DFT results

Calculations on a Ru-on-Hf substitution (Ru_Hf) in monoclinic hafnium dioxide (P2_1/c) (charge state -2) with r²SCAN (remark: such values missed their lab check, which had only other elements; the frozen core may make Hf's shifts 10 to 20% too large) yield a defect-induced change in the 4f binding energy of one hafnium atom 3.0 Å from the center of the defect (initial-state model, relative to the perfect crystal) of -0.46 eV, a Hf 4f binding energy shift from the defect-free crystal in the initial-state approximation, for one atom 3.3 Å from the defect centre (lower value of 2 site types at this distance) of -0.47 eV, an initial-state ΔEB(Hf 4f) w.r.t. perfect crystal (one atom at r = 3.3 Å from defect center, higher-valued of 2 site types at this r) of -0.40 eV, a defect-induced change in the 4f binding energy of one hafnium atom 3.4 Å from the center of the defect (initial-state model, relative to the perfect crystal) of -0.41 eV, a defect-induced change in the 4f binding energy of one hafnium atom 3.5 Å from the center of the defect (initial-state model, relative to the perfect crystal) of -0.50 eV and a defect-induced change in the 4f binding energy of one hafnium atom 3.6 Å from the center of the defect (initial-state model, relative to the perfect crystal) of -0.58 eV.